At the r2SCAN level, the 197Au Mössbauer resonance in Sr5Au2O8 in No. 139 shows a quadrupole splitting (Au) of 1.93 mm/s, a field gradient Vzz (Au) of 18.2 ×10²¹ V/m² and a field gradient's asymmetry (Au) of 0.00.
According to r2SCAN, the 197Au Mössbauer resonance in TaNbAu in No. 11 has a quadrupole splitting (Au) of 0.72 mm/s, a field gradient Vzz (Au) of 6.76 ×10²¹ V/m² and a field gradient's asymmetry (Au) of 0.22.
According to r2SCAN+rVV10, the 197Au Mössbauer resonance in Fr2AuBr in No. 166 has a quadrupole splitting (Au) of 0.01 mm/s, a field gradient Vzz (Au) of 0.136 ×10²¹ V/m² and a field gradient's asymmetry (Au) of 0.00.
According to r2SCAN, the 197Au Mössbauer spectrum of Ca2Ag3AuGa4 in P-4m2 has a quadrupole splitting (Au) of 0.21 mm/s, a field gradient Vzz (Au) of 1.95 ×10²¹ V/m² and a field gradient's asymmetry (Au) of 0.00.
At the r2SCAN level, the 197Au Mössbauer resonance in Cu2Au2Zn in No. 12 shows a quadrupole splitting (Au) of -0.77 mm/s, a field gradient Vzz (Au) of -6.63 ×10²¹ V/m² and a field gradient's asymmetry (Au) of 0.78.
At the r2SCAN+rVV10 level, the 197Au Mössbauer resonance in AuBrF6 in No. 4 shows a quadrupole splitting (Au) of -2.90 mm/s, a field gradient Vzz (Au) of -27.3 ×10²¹ V/m² and a field gradient's asymmetry (Au) of 0.06.
At the r2SCAN level, the 197Au Mössbauer resonance in Y2AuZn16 in No. 160 shows a quadrupole splitting (Au) of -0.68 mm/s, a field gradient Vzz (Au) of -6.43 ×10²¹ V/m² and a field gradient's asymmetry (Au) of 0.00.
According to r2SCAN, the 197Au Mössbauer spectrum of Ba6AuP in P-31c has a quadrupole splitting (Au) of -0.14 mm/s, a field gradient Vzz (Au) of -1.33 ×10²¹ V/m² and a field gradient's asymmetry (Au) of 0.00.
At the r2SCAN level, the 197Au Mössbauer resonance in Pd8AuAl2 in No. 71 shows a quadrupole splitting (Au) of 0.35 mm/s, a field gradient Vzz (Au) of 2.94 ×10²¹ V/m² and a field gradient's asymmetry (Au) of 0.88.
At the r2SCAN level, the 197Au Mössbauer resonance in NiPdAuZn in No. 216 shows a quadrupole splitting (Au) of 0.00 mm/s, a field gradient Vzz (Au) of 0.021 ×10²¹ V/m² and a field gradient's asymmetry (Au) of 0.00.
At the r2SCAN level, the 197Au Mössbauer resonance in LaAu4As in No. 216 shows a quadrupole splitting (Au) of -2.77 mm/s, a field gradient Vzz (Au) of -26.1 ×10²¹ V/m² and a field gradient's asymmetry (Au) of 0.00.
At the r2SCAN level, the 193Ir Mössbauer spectrum of ScIrGa3 in Pm-3m shows a quadrupole splitting (Ir) of 0.93 mm/s, a field gradient Vzz (Ir) of 6.05 ×10²¹ V/m² and a field gradient's asymmetry (Ir) of 0.00.
According to r2SCAN, the 193Ir Mössbauer spectrum of CrIrPt2 in P4mm has a quadrupole splitting (Ir) of 0.19 mm/s, a field gradient Vzz (Ir) of 1.23 ×10²¹ V/m² and a field gradient's asymmetry (Ir) of 0.00.
According to r2SCAN, the 193Ir Mössbauer spectrum of La2Ir2Al in Cmce has a quadrupole splitting (Ir) of -4.22 mm/s, a field gradient Vzz (Ir) of -27.1 ×10²¹ V/m² and a field gradient's asymmetry (Ir) of 0.22.
At the r2SCAN level, the 197Au Mössbauer resonance in SrAu4 in No. 139 shows a quadrupole splitting (Au) of -1.94 mm/s, a field gradient Vzz (Au) of -18.2 ×10²¹ V/m² and a field gradient's asymmetry (Au) of 0.20.
According to r2SCAN, the 197Au Mössbauer spectrum of YAgAu2Zn2 in P-3m1 has a quadrupole splitting (Au) of 1.98 mm/s, a field gradient Vzz (Au) of 18.7 ×10²¹ V/m² and a field gradient's asymmetry (Au) of 0.00.